crystal & space group & theory & mixing enthalpy with respect to P4/mmm RbCl$_{2}$F and P4/mmm KCl$_{2}$F [meV per atom] \\
\hline
tetragonal KRbCl$_{4}$F$_{2}$ & P4/mmm, #123 & HSE06 & 4.201 \\
tetragonal K$_{3}$RbCl$_{8}$F$_{4}$ & I4/mmm, #139 & PBEsol & 1.194 \\